DFT results

Formula	System	Method	Remark	Shortest bond length Ru-Ru [Å]	Longest bond length Ru-Ru [Å]	Bond length Ru-Al (to the adsorbate) [Å]
uncovered (0001) face of ruthenium	surface Ru atom (bonded to 9 Ru, and to Al of the adsorbate; level with the adsorbate-free surface's top heavy atom) beside intact adsorbed AlEt3, coverage 0.99 per nm²	r²SCAN+rVV10	partly dissociated, with a bond stretched by over 18%	2.55	2.85	2.51